First-principles data

We ran HSE06 on CsLaSTe (R3m) (-3.6% biaxial strain in the (0001) plane) and found that its calculated electronic band gap is 1.96 eV.
When Fe6Al2N (P4/mmm) is calculated with HSE06, the calculated electronic band gap is 0.00 eV.
When SnFeAg2S4 (No. 42) is calculated with HSEsol, the calculated electronic band gap is 1.36 eV.
When YScGa6 (P4/mmm) is calculated with rSCAN, the calculated electronic band gap is 0.00 eV.
We ran HSE06 on Gd2S3-type yttrium oxide (No. 62) (ε_biax = +1.6% in the (001) plane, all other strains zero) and found that its calculated electronic band gap is 4.34 eV. In the lab, unstrained Y2O3 (Ia-3) shows a band gap of 5.6 eV (approximate value).
When In3MgBa (No. 119) (ε_[100] = -0.75%, uniaxial) is calculated with HSE06, the calculated electronic band gap is 0.00 eV.
We ran PBEsol+SOC on ZnMn2W (No. 123) and found that its calculated electronic band gap is 0.00 eV.
We ran GW (G0W0@HSE06) on CaBaAsH (No. 186) (at the lattice parameters of BaCaPH) and found that its calculated electronic band gap is 2.87 eV.
When Hg2Cd6S7Se (P3m1) (+1% biaxial strain in the (11-20) plane) is calculated with HSE06, the calculated electronic band gap is 1.22 eV.
When RaAgSF (P4/nmm) (-1.5% uniaxial strain along [001]) is calculated with HSE06, the calculated electronic band gap is 2.30 eV.
When Pd8Si2Bi (No. 12) is calculated with r2SCAN+SOC, the calculated electronic band gap is 0.00 eV.
When Nd2MnIr4As3 (P-4m2) is calculated with HSE06, the calculated electronic band gap is 0.00 eV.